[GGA-PBEsol] MoRu4Co [R3], -0.8% biaxial strain in the (0001) plane (remark: without LO-TO splitting): ω_max(Γ) = 251 cm-1